compound; case; method; remark; ¹⁷O quadrupole coupling C_Q (eQV_zz/h) [MHz]; electric field gradient asymmetry parameter
a-InGaZnO4 at a low density of 4.75 g/cm³; "O atom (bonded to 2 In and 1 Ga; 3.99 Å from the defect) at an O vacancy holding one H (charge +1; as H on metal; the missing O was bonded to 1 Ga and 2 Zn; nearest metals Ga at 1.8 Å, Zn at 2.1 Å, Zn at 2.8 Å, In at 3.1 Å and Ga at 3.7 Å)"; r2SCAN meta-GGA; "such values missed their lab check; a learned potential made the glass"; 4.19; 0.63